The Sr_Hf-Sr_Hf complex in orthorhombic HfO2 in Pca2_1 (charge 0, spin 1, about C1 symmetry, nucleus: O with 3 Hf at 2.12 to 2.22 Å and 1 O at 2.23 Å, 5.15 Å from the atom with the most spin) was studied in HSE06 (remark: the electron may be partly the host's own), where its N_p↑ − N_p↓ in the atom's PAW sphere equals 0.389 electrons. Within HSE06, the Y_Zr-V_O complex in monoclinic ZrO2 in P2_1/c (charge 0, spin 1/2, on the O site with 3 Zr at a mean 2.09 Å, about C1 symmetry, nucleus: O with 2 Zr at 2.03 to 2.07 Å and 1 Y at 2.24 Å, 3.67 Å from the atom with the most spin) is found to have a N_p↑ − N_p↓ in the atom's PAW sphere of 0.008 electrons.